Calculated properties

r²SCAN gives In3Al2P3As2 [R3m] (remark: without LO-TO splitting) an ω_max(Γ) of 438 cm^-1.
PET-OMat-S+D3(BJ) (machine-learned potential) gives rutile SnO2 [P42/mnm] a mean κ_lat (T = 300 K) of 38.01 W/mK, a κ_ph(300 K) perpendicular to the c axis of 31.30 W/mK, a c-axis lattice thermal conductivity at 300 K of 51.42 W/mK and an average lattice thermal conductivity of the isotopically pure crystal at 300 K of 40.10 W/mK. Experimentally, SnO2 (P42/mnm) has a thermal conductivity of 0.302 W/(cm K) (ceramic, 310.5 K, 98 wt% SnO2, bulk density 6.56 g/cm3), a thermal conductivity of 55 W/(m K) (rutile, in the basal plane) and a thermal conductivity of 51.4 W/(m K) (tetragonal, single crystal, along c, 298 K, laser flash).